Compound & Symmetry & Case & Functional & Remark & Result \\
\hline
AuPt$_3$B$_4$ & C222 & - & MVS & - & R(589 nm) 36.93 %; n(589 nm) 2.880; k at 589 nm 1.792; n(193 nm) 1.728; k at 193 nm 1.673 \\
Cu$_3$Au & P6$_3$/mmc & neutral vacant Cu site, simulation box of 24 atoms & r2SCAN & - & mean outward displacement of first-shell atoms from the defect site -0.017 angstrom; largest displacement of a host atom 0.075 angstrom \\
Ru$_5$WSc$_4$(110) slab & P4/mmm & 8.9 Å thick & HSE06 & doubtful: it includes the strain energy of another functional's geometry & E$_{surf}$ 2.24 J m-2 \\
Bi$_3$Sb$_3$Se$_2$Te$_7$ & P1 & - & r2SCAN+rVV10 & - & calculated widest band gap in the vicinity of the Fermi level 0.590 eV; calculated HOMO-LUMO gap 0.590 eV \\
AlCoHf & P31m & neutral antisite Hf on the Al sublattice, supercell size: 27 atoms, reference: pure elements & MS-PBEl & doubtful: it includes the strain energy of another functional's geometry & E$_f$ 1.07 eV \\
Hf$_8$CN$_5$ & Cm & neutral O interstitial defect, supercell size: 28 atoms, reference: pure elements & SevenNet-0 (machine-learned potential) & - & E$_f$ -4.91 eV \\
Cd$_2$RaP$_2$(11-20) slab & P-3m1 & 11.0 Å thick & PET-MAD-S 1.6 (machine-learned potential) & - & E$_{surf}$ 0.63 J m-2 \\
Ga$_2$In$_2$Te$_3$S$_3$ & Cm & - & HSEsol & doubtful & k at 193 nm 2.301 \\